Q: What does DFT-PBE give for HgLu4MgS8 (F-43m) (remark: doubtful: it includes the strain energy of another functional's geometry)?
A: The energy of mixing ΔE_mix (reference states: Lu2HgS4 and Lu2MgS4, both in space group Fd-3m) is 1.004 meV atom⁻¹.